tetragonal Rb2MnCl4Br2 (space group I4/mmm), same cell size and shape as K2MnCl4Br2
functional: HSE06 hybrid DFT
calculated bandgap: 1.4 eV

tetragonal Zr2GaBi3 (space group P-4m2)
functional: HSE06 hybrid DFT
lowest optical-branch frequency at the BZ center (negative for an imaginary mode): 64.31 1/cm